DFT results

ordered LiGeAs₀.₇₅P₀.₂₅ [R3m, #160] | DFT-HSE06 (remark: doubtful: the cell and its end members may not have kept one structure) | ΔH_mix relative to LiGeP (R3m) and LiGeAs (R3m) 3.060 meV atom⁻¹